[revPBE+D3] tin(IV) sulfide, atomically thin sheet, bilayer, 180° twist, S on top of Sn: theoretical band gap = 1.45 eV